## amorphous SiO2 with 4.1 OH/nm², band of the bend of OH bonded to Si (mixed with the rock of CH3 bonded to C; rock of CH2 bonded to C and N; the higher in wavenumber of 2 such; 2 modes per cell) at the reacting site after the step O-H* + SiMe3(NEt2) → O-SiMe2(NEt2)* + CH4, lateral cell size 1.5 nm²
r2SCAN+rVV10 results
remark: such values missed their lab check in r2SCAN+rVV10; one small patch, and a learned potential made the glass; the product may have lower forms
minimum harmonic wavenumber among the band's modes: 1205 cm^-1
maximum harmonic wavenumber among the band's modes: 1223 cm^-1

## α-Al2O3(0001) surface without adsorbates, band of the rock of CH3 bonded to N (the 4th highest in wavenumber of 4 such; 5 modes per cell) at the reacting site after the step SiMe2(NMe2)2 → SiMe2(NMe2)* + NMe2*, lateral cell size 1.4 nm²
r2SCAN+rVV10 results
remark: such values missed their lab check in r2SCAN+rVV10; other bonds also changed, which the equation doesn't show; the product may have lower forms
minimum harmonic wavenumber among the band's modes: 1089 cm^-1
maximum harmonic wavenumber among the band's modes: 1155 cm^-1

## β-Si3N4(0001) with 6.0 OH/nm² and 6.0 NH/nm², band of the rock of CH3 bonded to N (the 2nd highest in wavenumber of 3 such; 3 modes per cell) at the reacting site after the step O-H* + Hf(NMe2)4 → O-Hf(NMe2)3* + HNMe2, lateral cell size 1.5 nm²
r2SCAN+rVV10 results
remark: such values missed their lab check in r2SCAN+rVV10; the product may have lower forms
minimum harmonic wavenumber among the band's modes: 1148 cm^-1
maximum harmonic wavenumber among the band's modes: 1153 cm^-1